Simulation summary

* monoclinic HfO2 [P21/c], C on O's site next to Sc on Hf's site, charge +3, on the O site with 3 Hf at 2.04 to 2.14 Å, atom: C with 2 O at 1.33 to 1.36 Å, 2 Hf at 2.34 to 2.62 Å and 1 Sc at 2.39 Å, part of the defect: PBEsol ΔSCF on r2SCAN geometries (remark: such values missed their lab check; less sure, as charge may have moved towards the hole) C 1s binding energy minus that of interstitial carbon in charge state +4 -3.05 eV
* amorphous In-Ga-Zn oxide (In:Ga:Zn = 2:3:1), O atom (bonded to 1 In, 2 Ga and 1 Zn at 1.95 to 2.21 Å), defect-free, quenched sample 8: r2SCAN with semicore states (remark: such values missed their lab check; a learned potential made the glass) ¹⁷O C_Q -2.88 MHz
* La-substituted, O-deficient nonpolar orthorhombic HfO2 (Pbcn), with La on 6.25% of the cation sites, compensating vacancies on 1.56% and uncompensated vacancies on 1.56% of the O sites, stress-free, one quasi-random Hf30La2O62 cell: r2SCAN+rVV10 ECN(La) 5.9, mean bond distance of La to its bonded neighbours 2.389 Å, ECN(Hf) 5.6, mean bond distance of Hf to its bonded neighbours 2.078 Å, ECN(O) 2.8, mean bond distance of O to its bonded neighbours 2.084 Å
* diamond-cubic Ge [Fd-3m], Al on Ge's site next to N on Ge's site, at the measured lattice, charge -1, spin 1/2, about Cs symmetry, nucleus: Ge with 4 Ge at 2.45 Å, 4.06 Å from the atom with the most spin: PBEsol on HSE06 geometries (remark: this charge is never the stable one) spin-up minus spin-down electron count in the atom's Voronoi cell 0.028 electrons